Simulation summary

compound  space group  system  method  average distance from Ba to its 6 nearest neighbors [Å]  average distance from Sr to its 6 nearest neighbors [Å]
Pb₄SrBa  #10  1/1 SL  r2SCAN  3.502  3.421